1. BH2I(ads) → BH2(ads) + I(ads) on the Mo(321) surface: optB88-vdW//rev-vdW-DF2 (remark: not checked against measurements) ΔE of reaction with adsorbates at infinite separation -1.34 eV
2. OH/H-terminated Ge(100)-(2×1) (one of each per dimer, all OH on the same side of the dimer row), band of the Ge-O stretch of OH bonded to Ge and Hf (one mode per cell) at the reacting site after the step O-H* + HfCl4 → O-HfCl3* + HCl, cell covering 1.3 square nanometres: r²SCAN+rVV10 (remark: the product may have lower forms) d_avg of the bonds involved in the stretching mode 1.915 Å, bond-projected interatomic force constant in Cartesian coordinates 9.1 eV/Å², participation of the named motion in the band 62 %
3. tetragonal (P42/nmc) ZrO2 with Al on 6.25% of the cation sites and Ta on 6.25% of the cation sites, clamped to the polar phase's (001) plane at -2% biaxial strain, in its own lowest orientation, one quasi-random Zr28Al2Ta2O64 cell: r²SCAN+rVV10 (remark: the tetragonal cell is distorted, and is tetragonal only on average) cell volume normalised by the number of cation sites 32.51 Å3, mean biaxial stress (tension positive) -8.9 GPa
4. GaN (P6_3mc, no. 186), ordered alloy with Al on 1 of 6 Ga sites, WZ structure, P31m Ga5AlN6 cell, charge state q = 0, tension ∥ [0001], other σ_ij = 0: RPBE tensile Cauchy stress σ at a strain of 13.8% 27.3 GPa, tensile Cauchy stress σ at a strain of 15% 25.4 GPa
5. ferroelectric orthorhombic ZrO2, vanadium incorporated on the Zr sublattice: HSE06 (remark: this method missed its lab check on levels) 300 K emission peak width (FWHM) for capture of a CBM electron by the 0 charge state 0.86 eV
6. clean (0001) face of Al2O3 in the alpha phase, surface O atom (bonded to 2 Al, and to Si of the adsorbate; 0.5 Å above the adsorbate-free surface's top heavy atom) beside reacted SiMe2(NMe2)2 (split into C4H12NSi (on Al and O) and C2H6N (on Al)), adsorbed at an areal density of 0.73/nm²: PBEsol ΔSCF on r²SCAN+rVV10 geometries (remark: its lab check passed, but had no case like this; other products may be lower) O 1s core-level binding energy (CLBE, from the surface's pre-adsorption vacuum level, aligned to one measured peak) 536.56 eV, O 1s binding energy shift relative to the substrate peak 1.10 eV
7. the gas-phase dissociative electron attachment e⁻ + SiF3I → SiF3 + I⁻: B2GP-PLYP-D3(BJ)//ωB97X-D3(BJ) (remark: not checked against measurements) thermochemical threshold at 0 K 0.43 eV
8. amorphous InGaZnO4 cooled from the melt at 270 K/ps, Ga atom (bonded to 6 O; 3.53 Å from the defect) at an O vacancy holding one H (charge -1; as H on metal; the missing O was bonded to 2 In and 2 Zn; nearest metals Zn at 1.7 Å, Zn at 1.9 Å, In at 2.7 Å, In at 2.7 Å and Ga at 3.2 Å): LAK on r²SCAN geometries (remark: such values missed their lab check; a learned potential made the glass; metals trap two of the electrons, and in HSE06 such forms are almost never as stable as charge +1; includes a lasting rearrangement of the glass; the sign means little, as η is near 1) C_Q(⁷¹Ga) 4.2 MHz